Calculated properties

We ran DFT-PBEsol on Os2Si2U (I4/mmm) and found that its theoretical density is 13.91 g/cm³, its formation energy with respect to competing phases is 54 meV atom⁻¹ and its density of states at the Fermi energy is 0.85 per eV per atom.

When Cd4Mg11PbTe16 (I-42m) (no spin) is calculated with HSEsol, the theoretical density is 4.51 g/cm³.

When Mg2O3Zn (P-3m1) is calculated with DFT-r2SCAN, the theoretical density is 4.75 g/cm³, the formation energy with respect to competing phases is 34 meV atom⁻¹ and the E_coh per atom is 4.73 eV per atom.

We ran DFT-r2SCAN on TmNiSb (F-43m) and found that its theoretical density is 9.52 g/cm³ and its formation energy with respect to competing phases is -125 meV atom⁻¹.

When CdGeN2 (Pmc2_1) is calculated with DFT-r2SCAN, the theoretical density is 6.75 g/cm³, the formation energy with respect to competing phases is 55 meV atom⁻¹ and the E_coh per atom is 3.68 eV per atom.

When HgITe (C2/m) is calculated with r²SCAN+rVV10, the theoretical density is 6.85 g/cm³, the formation energy with respect to competing phases is 21 meV atom⁻¹ and the E_coh per atom is 1.80 eV per atom.

We ran DFT-r2SCAN on Zr3GeO8 (I-42m) and found that its theoretical density is 5.96 g/cm³, its formation energy with respect to competing phases is 2 meV atom⁻¹ and its E_coh per atom is 6.89 eV per atom.

We ran DFT-r2SCAN on O9Rb2Ti4 (C2/m) and found that its theoretical density is 4.02 g/cm³, its formation energy with respect to competing phases is -7 meV atom⁻¹ and its E_coh per atom is 6.15 eV per atom.